DFT results

* rhombohedral Y₄BiPdTe₃ (R3m): r2SCAN+rVV10 magnetization M 0.00 Bohr magnetons per atom
* NiAs-type MgTe (P63/mmc): HSEsol magnetization M 0.00 Bohr magnetons per atom
* cubic Li₂AgSb (F4̄3m): r²SCAN magnetization M 0.00 Bohr magnetons per atom
* LiMg2Ga2AlTe5 (Cmcm): r2SCAN+rVV10 magnetization M 0.00 Bohr magnetons per atom
* trigonal K₂SnNb₃O₉ (P3m1): PBEsol magnetization M 0.00 Bohr magnetons per atom
* cubic Li₂BaBiF₆ (Fm3̄m): r²SCAN magnetization M 0.10 Bohr magnetons per atom
* orthorhombic YCoSn (Pnma): r²SCAN magnetization M 0.00 Bohr magnetons per atom
* tetragonal Tl₂SrF₄ (I4/mmm): rev-vdW-DF2 magnetization M 0.00 Bohr magnetons per atom
* monoclinic Bi₄W₂O₁₁Te (P2/c): r2SCANh magnetization M 0.00 Bohr magnetons per atom
* Hf7TaNi4 (Imma): r²SCAN magnetization M 0.00 Bohr magnetons per atom
* monoclinic SrGd₃Ti₄O₁₂ (Pm): r²SCAN magnetization M 0.90 Bohr magnetons per atom
* trigonal Co₂Al₄O₉ (P3̄): r²SCAN magnetization M 0.00 Bohr magnetons per atom